{"compound": "Y2Rh2Al", "space_group": "C2/c", "method": "DFT (r2SCAN)", "elastic constant (C46) [GPa]": 5.2}
{"compound": "Na3Sc3TeS8", "space_group": "R-3m", "method": "DFT (r2SCAN)", "mean Bader charge (Na) [e]": 0.87, "mean Bader charge (Sc) [e]": 1.89, "mean Bader charge (Te) [e]": 1.30, "mean Bader charge (S) [e]": -1.19}
{"compound": "glaserite-type Cs3NaMo2O8", "method": "hybrid DFT (HSE06)", "theoretical least direct gap [eV]": 6.12, "theoretical band gap with spin-orbit coupling [eV]": 6.08}
{"compound": "CaLa3Pt8", "space_group": "R3m", "method": "DFT (r2SCAN)", "electrons per atom (filled shells, La 5d)": 2.2, "band centre from the Fermi level (filled shells, La 5d) [eV]": -3.26, "electrons per atom (filled shells, La 4f)": 0.2, "band centre from the Fermi level (filled shells, La 4f) [eV]": -2.53, "electrons per atom (filled shells, Pt 5d)": 8.9, "band centre from the Fermi level (filled shells, Pt 5d) [eV]": -3.44}
{"compound": "NaBa2Cu3S5", "space_group": "C2/m", "method": "DFT (r2SCAN)", "nearest neighbours (S–S) [Å]": 2.11, "nearest neighbours (Cu–S) [Å]": 2.38, "nearest neighbours (Na–S) [Å]": 2.86, "nearest neighbours (Ba–S) [Å]": 3.10}
{"compound": "W3MoSe4S4", "space_group": "P3m1", "method": "r2SCAN+rVV10", "mean Bader basin volume (W) [Å³]": 13.3, "mean Bader basin volume (Mo) [Å³]": 13.4, "mean Bader basin volume (Se) [Å³]": 23.2, "mean Bader basin volume (S) [Å³]": 21.5}
{"compound": "ScAu2In", "space_group": "P4/mmm", "method": "DFT (r2SCAN)", "reflectance (450 nm) [%]": 51, "reflectance (550 nm) [%]": 54, "reflectance (633 nm) [%]": 61, "reflectance (650 nm) [%]": 63}
{"compound": "Ba(PF6)Cl", "space_group": "R3m", "method": "DFT (r2SCAN)", "formation energy [eV per atom]": -3.10}
{"compound": "Sr3La2UN6", "space_group": "C2/m", "method": "DFT (r2SCAN)", "theoretical least direct gap [eV]": 1.42, "theoretical band gap with spin-orbit coupling [eV]": 1.24}
{"compound": "Nb2Ni3Ru3", "space_group": "Pmmm", "method": "DFT (r2SCAN)", "elastic constant (C44) [GPa]": 164, "elastic constant (C55) [GPa]": 154, "elastic constant (C66) [GPa]": 160}
{"compound": "BaRhPdSn2", "space_group": "P4/nmm", "method": "DFT (r2SCAN)", "plasma frequency [eV]": 3.96, "rms Fermi velocity [×10⁵ m/s]": 5.81, "resistivity times mean free path [×10⁻¹⁶ Ω m²]": 19.3, "lowest plasma frequency [eV]": 2.90, "highest plasma frequency [eV]": 4.39, "resistivity times mean free path along best axis [×10⁻¹⁶ Ω m²]": 15.3}
{"compound": "Tl2Ba3SrCu2HgO10", "space_group": "I4mm", "method": "r2SCAN+U", "formation energy [eV per atom]": -1.77}
{"compound": "Ru2OF5", "space_group": "P3121", "method": "DFT (r2SCAN)", "shear modulus [GPa]": 41.1, "Young's modulus [GPa]": 99.8, "Poisson ratio": 0.21, "density [g/cm³]": 5.38, "hydrostatic bulk modulus [GPa]": 54.7, "universal anisotropy index": 3.2}
{"compound": "WFeIr2", "space_group": "Pmmm", "method": "DFT (r2SCAN)", "states at the Fermi level [per eV per atom]": 0.58}
{"compound": "TlAg2CaF8", "space_group": "P2/m", "method": "DFT (r2SCAN)", "mean Bader charge (Tl) [e]": 1.96, "mean Bader charge (Ag) [e]": 1.08, "mean Bader charge (Ca) [e]": 1.71, "mean Bader charge (F) [e]": -0.73}
{"compound": "Nb2Co3Ir3", "space_group": "Pmmm", "method": "DFT (r2SCAN)", "states at Fermi level with spin-orbit coupling [per eV per atom]": 0.57, "cohesive energy with spin-orbit coupling [eV/atom]": 6.07}